Simulation summary

formula; space group; method; remark; formation energy [eV atom⁻¹]
VBiSe4; Cmcm; PET-OMat-S (machine-learned potential); -; -0.35
In2RuLi; Fm-3m; PET-OMAD-S (machine-learned potential); -; -0.17
Fe5Y; P6/mmm; MACE-MPA-0 (machine-learned potential); -; -0.04
ZrHfPbBaO6; I-4; MACE-MPA-0 (machine-learned potential); -; -3.05
TiTaSiGe; Pmmm; revTPSS; doubtful: it includes the strain energy of another functional's geometry; -0.46
Zr2AlKO6; P4/mmm; DFT-PBEsol; -; -2.40
tantalum diselenide; P63/mmc; PBE+D3(BJ); -; -0.80
Zr2SnCaO6; P4/mmm; DFT-r2SCAN; doubtful: it includes the strain energy of another functional's geometry; -2.99
GeSiCSn; P3m1; DFT-PBE; -; 0.39
TaNbBa2O6; P4/mmm; MACE-MPA-0 (machine-learned potential); -; -2.96
BaSrHf2O6; Pmm2; RPBE; -; -3.19
B6N5Sb; R32; DFT (LDA); doubtful: it includes the strain energy of another functional's geometry; -0.54
Sn3Sr2BaO9; P4/mmm; vdW-DF-cx; doubtful: it includes the strain energy of another functional's geometry; -2.35
ZnHgSTe; P3m1; DFT (LDA); -; -0.31
InAg5AsO6; P312; SevenNet-0 (machine-learned potential); -; -0.67
MoTa2S8; Cmmm; DFT-PBE; -; -0.42